bare Ru(0001), surface Ru atom (bonded to 9 Ru, and to Cl and W of the adsorbate; 0.1 Å above the adsorbate-free surface's top heavy atom; one of 2 alike) beside reacted WCl6 (split into Cl4W (on Ru) and 2 × Cl (on Ru)), coverage 0.99 per nm²; r2SCAN ΔSCF on r2SCAN+rVV10 geometries (remark: its lab check passed, but had no case like this; other products may be lower); Ru 3d5/2 BE (vs. EF, one-point calibration to experiment) 279.73 eV; Ru 3d5/2 core-level shift with respect to the substrate line -0.26 eV; initial-state Ru 3d5/2 chemical shift referenced to the substrate signal -0.24 eV; final-state (screening) contribution to the Ru 3d5/2 binding energy shift from the substrate line -0.02 eV